First-principles data

Q: What does SevenNet-0 (machine-learned potential) give for a Fe dopant on a Co site in LaCoIn$_{5}$ (space group No. 123) (1 in 4)?
A: The substitution energy E$_{sub}$ is 0.41 eV.

Q: What does r2SCAN meta-GGA give for the (001) facet of Ni$_{5}$Cu$_{4}$ (space group No. 139) (3.5 Å film) (remark: doubtful)?
A: The surface energy σ is 2.12 J/m2.

Task: estimate the HSE06 hybrid DFT result for Sc$_{4}$Zr$_{2}$Al$_{2}$SiC (space group No. 139).
Answer: density of electronic states g(E) within roughly 0.4 eV on either side of the Fermi level 0.340 states/eV per atom

Q: What does DFT (PBEsol) give for an In dopant on an Al site in a sheet of AlAsSiS (1 in 12) (remark: doubtful)?
A: The CBM depth below vacuum is 3.95 eV.

Task: estimate the HSE06 hybrid DFT result for AlGaLa₂Si₄ (space group Amm2, No. 38) (remark: doubtful).
Answer: formation energy referenced to the Amm2 phases of La$_{2}$GaAl$_{5}$ and La$_{2}$GaSi$_{5}$ -8.821 meV atom⁻¹

Q: What does SevenNet-0+D3(BJ) (machine-learned potential) give for a free-standing 2D crystal of W$_{3}$S$_{4}$Te$_{2}$ (space group No. 8) (2 layers)?
A: The cleavage energy is 0.60 J/m2.

Q: What does r2SCAN meta-GGA give for the (110) facet of Fe$_{3}$Ni$_{4}$ (space group No. 71) (10.1 Å film)?
A: The average nearest-neighbour interatomic distance is 2.428 Å, the film thickness (nucleus to nucleus) is 8.238 Å and the minimum atomic pair distance r$_{min}$ is 2.392 Å.

Task: estimate the DFT (PBEsol) result for NpAu$_{2}$Ge$_{2}$ (space group No. 69) (remark: not the ground state).
Answer: a 5.968 Å, unit-cell edge length b 5.979 Å, unit cell dimension c 10.75 Å, mass density 13.44 g/cm^3, average nearest-neighbour interatomic distance 2.633 Å and mean Np–neighbor distance (16 nearest neighbors) 3.318 Å

Task: estimate the DFT (PBEsol) result for a neutral Ti vacancy defect in TiAl$_{5}$ (space group No. 65) (36-atom cell).
Answer: density of electronic states g(E) within roughly 0.4 eV on either side of the Fermi level 0.513 states/eV per atom

Task: estimate the DFT (PBEsol) result for a Sb dopant on a Nb site in Zr$_{3}$Ti$_{2}$NbN$_{6}$ (space group No. 156) (1 in 4).
Answer: density of electronic states g(E) within roughly 0.4 eV on either side of the Fermi level 0.370 states/eV per atom

Task: estimate the PET-OMAD-S (machine-learned potential) result for Ca substituting for Mg in MgMoRh2 (space group P4/mmm) (1 in 8).
Answer: substitution energy E$_{sub}$ 0.90 eV

Q: What does HSE06 hybrid DFT give for VZnCd2Ga3 (space group C2/m)?
A: The computed energy gap is 0.00 eV.

Task: estimate the HISS result for MnFeCo$_{4}$Ni$_{4}$ (space group No. 25) (remark: doubtful: the cell isn't fully relaxed).
Answer: computed energy gap 0.00 eV

Q: What does r2SCAN meta-GGA give for Pd$_{2}$AuSn$_{4}$ (space group No. 12)?
A: The minimum atomic pair distance r$_{min}$ is 2.691 Å.

Q: What does HISS give for the (010) facet of KAuCdS$_{2}$ (space group No. 13) (5.3 Å film)?
A: The ionization potential is 5.69 eV.

Task: estimate the MACE-MPA-0 (machine-learned potential) result for the (100) surface of Sr2ScO3Cl (space group P4/nmm) (8.1 Å film).
Answer: surface energy σ 0.64 J/m2

Task: estimate the PET-OMat-S (machine-learned potential) result for VRhNiZn (space group No. 99).
Answer: Hill-averaged shear modulus G$_{H}$ 56.01 GPa, VRH Young's modulus 151.4 GPa, elastic constant C$_{11}$ 237.0 GPa, elastic constant C$_{12}$ 110.7 GPa, elastic constant C$_{13}$ 158.7 GPa and elastic constant C$_{33}$ 195.1 GPa

Q: What does MACE-MPA-0 (machine-learned potential) give for the (001) surface of Al2GeO5 (space group Cmcm) (4.7 Å film)?
A: The surface energy σ is 1.63 J/m2.

Q: What does LDA (VWN) give for InGa$_{2}$AlO$_{6}$ (space group No. 15)?
A: The electron effective mass m* is 0.26 m₀.

Q: What does r2SCAN+SOC give for the (110) facet of ordered Hg$_{0.5}$Zn$_{0.5}$Se (space group No. 122) (10.4 Å film) (remark: doubtful: it includes the strain energy of another functional's geometry)?
A: The surface energy σ is 0.30 J/m2.

Q: What does HSE06 hybrid DFT give for the (010) facet of Pb$_{3}$SSe$_{2}$ (space group No. 11) (8.5 Å film)?
A: The average nearest-neighbour interatomic distance is 2.789 Å, the film thickness (nucleus to nucleus) is 6.548 Å and the minimum atomic pair distance r$_{min}$ is 2.725 Å.

Task: estimate the r2SCAN meta-GGA result for the (11$\bar{2}$0) facet of KCaSbI$_{6}$ (space group No. 149) (11.8 Å film).
Answer: ionization potential 6.38 eV

Q: What does r2SCAN+SOC give for a P dopant on a S site (next to 2 Mo and 1 Ta) in a sheet of TaMoS$_{2}$Se$_{2}$ (1 in 12)?
A: The density of electronic states g(E) within roughly 0.4 eV on either side of the Fermi level is 0.383 states/eV per atom.

Q: What does HSE06 hybrid DFT give for a neutral Sr self-interstitial in SrAu$_{3}$Ge (space group No. 12) (30-atom cell, from the pure elements) (remark: doubtful: it includes the strain energy of another functional's geometry)?
A: The defect formation energy is 0.74 eV.

Q: What does HSE06 hybrid DFT give for BaMg$_{2}$AuAg (space group No. 107) (remark: doubtful: it includes the strain energy of another functional's geometry)?
A: The formation energy from the elements is -0.40 eV/atom.

Q: What does PET-OMat-S (machine-learned potential) give for TaTiRh2Cu8 (space group P-4m2)?
A: The mean atomic volume is 12.9 Å³ per atom.

Task: estimate the DFT (PBEsol) result for the (100) facet of YIrPtSi$_{2}$ (space group No. 129) (10.2 Å film).
Answer: computed energy gap 0.00 eV

Q: What does DFT (PBEsol) give for a Pd dopant on a Rh site (next to 5 Rh and 7 Ru) in Ru$_{5}$Rh$_{7}$ (space group No. 10) (1 in 14)?
A: The density of electronic states g(E) within roughly 0.4 eV on either side of the Fermi level is 1.054 states/eV per atom.

Q: What does HISS give for the (001) facet of FeBi$_{2}$F$_{8}$ (space group No. 12) (8.8 Å film) (remark: doubtful: it includes the strain energy of another functional's geometry)?
A: The surface energy σ is 0.26 J/m2.

Task: estimate the DFT (PBEsol) result for the (001) facet of ZnVO$_{3}$ (space group No. 62) (7.5 Å film).
Answer: CBM depth below vacuum 4.59 eV

Task: estimate the PBEsol+D3 result for SiSbSe$_{3}$ (space group No. 148) (remark: doubtful: it includes the strain energy of another functional's geometry).
Answer: formation energy from the elements -0.32 eV/atom

Task: estimate the SevenNet-0 (machine-learned potential) result for a neutral Y vacancy defect (14-fold site) in Y$_{9}$In$_{3}$O$_{2}$ (space group No. 164) (28-atom cell, from the pure elements).
Answer: defect formation energy 0.30 eV